crystal  case  method  remark  result
zinc-blende AlP  Al-site Ga (GaAl), 1 × 10²⁰ neutral defects per cubic centimeter  r²SCAN + T-matrix and Boltzmann transport  this method missed its lab check  lattice thermal conductivity at 300 K (free paths limited by boundaries to 20 nm) 12.0 W/(m K); lattice thermal conductivity at 300 K (free paths limited by boundaries to 100 nm) 25.3 W/(m K); lattice thermal conductivity at 300 K (free paths limited by boundaries to 1000 nm) 43.5 W/(m K)
4H-SiC  C-site Nb (NbC), polytype 4H, C k-site, q = +2, 1 unpaired e⁻, Nb relaxed off-site, carrier scattering excluded, N_def = 1E20/cm³, directional avg.  HSE06 (partly with r²SCAN force constants) + T-matrix and Boltzmann transport  the same calculation in r2SCAN missed its lab check on dopants that give free carriers; the defect's scattering is probably a little low; leaves out scattering by the defect's spin or reorientation; from a small supercell, whose images affect the defect strongly  lattice thermal conductivity at 300 K (with only the defect's force-constant change) 222 W/(m K)